DFT results

surface reaction Al(CH3CH(CH2)CH3)2I(ads) → Al(CH3CH(CH2)CH3)I(ads) + CH3CH(CH2)CH3(ads) on Al3Ti(110) with Al termination
functional: optB88-vdW//rev-vdW-DF2
remark: this method puts whole depositions too far uphill
energy change of the surface reaction, each species adsorbed on its own: -0.30 eV

Si(110) with a single hydrogen atom chemisorbed on each first-layer silicon atom, etch step (*Si)SiH3 + H(g) → *Si• + SiH4(g) (H• breaking the last Si-Si back bond; once the site has reacted with 2 H2), 1.25 nm² cell
functional: HSE06-D3(BJ)//r2SCAN+rVV10
remark: not checked against measurements; may include the relief of strain in an etched pit
energy of reaction for infinitely separated reactants and products: -1.71 eV
final-state energy relative to the separated reactants (products still adsorbed): -2.05 eV
E_des of the gaseous product: 0.34 eV

elementary step H2O* → OH* + H* over Ru(0001) in the presence of 1.3 adsorbed PhEt molecules per nm², 1.59 nm² cell, PhEt: ethylbenzene
functional: rev-vdW-DF2
remark: not checked against measurements
energy change of the surface reaction, each species adsorbed on its own: -0.49 eV

CH3CCH3_ads → CH3CCH2_ads + H_ads on silicon-terminated tetragonal WSi2(112)
functional: RPBE//rev-vdW-DF2
remark: not checked against measurements
energy change of the surface reaction, each species adsorbed on its own: -0.53 eV

biaxially strained (+1.5%) clean Si(001)-(2×1), reaction C (second layer) + Si (top layer) → C (top layer) + Si (second layer) (direct exchange between the top two layers; the two bonded atoms swap places directly, with no adatom or vacancy to help), 2.44 nm² cell
functional: r2SCAN+rVV10
remark: not checked against measurements
reaction energy (negative = exothermic): -0.80 eV

clean W(110), reaction SiMe3Cl → SiMe3* + Cl* (SiMe3Cl = chlorotrimethylsilane), 1.13 nm² cell
functional: RPBE//r2SCAN+rVV10
remark: not checked against measurements
energy change from isolated reactants to adsorbed products, surface annealed: -0.59 eV

loss of one Cl atom from adsorbed Al(CH3)2ClI to the surface, forming Al(CH3)2I* and Cl*, on Al-terminated Al3Ta(110)
functional: rev-vdW-DF2
remark: this method puts whole depositions too far uphill
energy change of the surface reaction, each species adsorbed on its own: -0.20 eV

dissociation of adsorbed CH3CH(CH3)C(CH3)CH3 into adsorbed CH3C(CH3)C(CH3)CH3 and adsorbed H on the Ru/Si-terminated (110) surface of CsCl-type RuSi
functional: optB88-vdW//rev-vdW-DF2
remark: not checked against measurements
energy change of the surface reaction, each species adsorbed on its own: 0.17 eV

a-SiO2 (4.1 OH/nm²), reaction O-H* + MoCl5 → O-MoCl4* + HCl at a full inhibitor layer of butanoic acid (bound by nPrCOOH + OH* → C4H7O2* + H2O; 3.4 per nm²), 1.45 nm² cell
functional: optB88-vdW//r2SCAN+rVV10
remark: not checked against measurements; one patch of a glass that a learned potential made; the separated products may be too high; the slab has a lower form
reaction energy including product desorption, relative to the separated reactants: 1.16 eV

adsorbed NH2 + adsorbed O → adsorbed NH + adsorbed OH on Al-terminated RuAl(100)
functional: optB88-vdW//rev-vdW-DF2
remark: not checked against measurements
energy change of the surface reaction, each species adsorbed on its own: 0.65 eV

Al2O3 (amorphous), reaction Al-O + NH3 → Al-NH2 + H-O of one molecule with one Al-O bond, at one 1.77 Å bond picked as typical, with the attacked Al bonded to 4 O, and the leaving O to 3 Al at angles of 115° and 118° to the bond
functional: rev-vdW-DF2 on r2SCAN+rVV10 geometries
remark: the same calculation in r2SCAN+rVV10 missed its lab check on reaction energies; a learned potential made the glass; other bonds change too; the search is unsure in glasses with a metal; the attacked bond doesn't fully break
ΔE_rxn (vs. free molecule + empty glass, negative = favourable): 2.04 eV

CHNH dissociation into CH and NH on the Al-terminated (110) surface of γ-TiAl
functional: optB88-vdW//rev-vdW-DF2
remark: not checked against measurements
energy change of the surface reaction, each species adsorbed on its own: -1.37 eV

the reaction SiHCl* → SiH* + Cl* on Mo(321)
functional: rev-vdW-DF2
remark: not checked against measurements
energy change of the surface reaction, each species adsorbed on its own: -1.22 eV

chlorinated (-111) facet of m-HfO2 carrying 9.2 Cl per square nanometre, ligand transfer Cl* + BBr3 → Br* + BClBr2, which hands Br to a top Hf atom (originally bonded to 4 O and 3 Cl), 1.31 nm² cell
functional: HSE06-D3(BJ)//r2SCAN+rVV10
remark: not checked against measurements; a far lower form of the product probably exists; includes the strain of a crowded layer
reaction energy at infinite separation of both reactants and products: -0.12 eV
E(adsorbed products) − E(separated reactants): -0.56 eV
E_des(product): 0.44 eV

reaction Rh(acac)(CO)2* → Rh(CH3C(O)CHC(CH2)O)(CO)2* + H* on Rh(111), acac: acetylacetonate
functional: RPBE//rev-vdW-DF2
remark: this method puts whole depositions too far uphill
energy change of the surface reaction, each species adsorbed on its own: -0.31 eV

elementary step CH3CH(CH3)NC(CH3)O* + * → CH3C(CH3)NC(CH3)O* + H* on Cu(111)
functional: rev-vdW-DF2
remark: not checked against measurements
energy change of the surface reaction, each species adsorbed on its own: 0.85 eV

decomposition of adsorbed CH3CHCH to adsorbed CH3CCH and adsorbed H on the nitrogen-terminated (10-11) face of ε-TaN
functional: optB88-vdW//rev-vdW-DF2
remark: not checked against measurements
energy change of the surface reaction, each species adsorbed on its own: -0.88 eV

Al(Me-amd)(C2H5)2* → Al(Me-amd)(C2H5)* + C2H5* on the Al/Ni-terminated NiAl(110) surface, Me-amd: N,N'-dimethylacetamidinate
functional: RPBE//rev-vdW-DF2
remark: this method puts whole depositions too far uphill
energy change of the surface reaction, each species adsorbed on its own: -0.26 eV

reaction Rh(CH3NC(CH2)NCH3)* → Rh* + CH3NC(CH2)NCH3* on Si-terminated MnP-type RhSi(011) (axes b < a < c)
functional: r2SCAN+rVV10//rev-vdW-DF2
remark: this method puts whole depositions too far uphill
energy change of the surface reaction, each species adsorbed on its own: 0.87 eV

the reaction Ti(CH3NCH2)(N(CH3)2)* → Ti(N(CH3)2)* + CH3NCH2* on Si/Ti-terminated C54-TiSi2(131) (axes a < b < c)
functional: RPBE//rev-vdW-DF2
remark: this method puts whole depositions too far uphill
energy change of the surface reaction, each species adsorbed on its own: 1.04 eV

the reaction CHOH* → HCO* + H* on Al-terminated θ-CuAl2(001)
functional: RPBE//rev-vdW-DF2
remark: not checked against measurements
energy change of the surface reaction, each species adsorbed on its own: -0.45 eV

breakdown of surface-bound CH2CCCCH2 to adsorbed CH2CC and CH2C fragments on (010)-oriented ScSi (Sc/Si surface termination, unit cell edges c < a < b)
functional: r2SCAN+rVV10//rev-vdW-DF2
remark: not checked against measurements
energy change of the surface reaction, each species adsorbed on its own: 0.29 eV

dissociation of adsorbed CH2CCH into adsorbed CH2C and CH on Ni/Si-terminated NiSi(010) (lattice parameters b < a < c)
functional: r2SCAN+rVV10//rev-vdW-DF2
remark: not checked against measurements
energy change of the surface reaction, each species adsorbed on its own: 0.00 eV

the reaction Al(CH3CH(CH2)CH3)Br2* → Al(CH3CH(CH2)CH3)Br* + Br* on Al/Sc-terminated Al3Sc(111)
functional: r2SCAN+rVV10//rev-vdW-DF2
remark: this method puts whole depositions too far uphill
energy change of the surface reaction, each species adsorbed on its own: -0.23 eV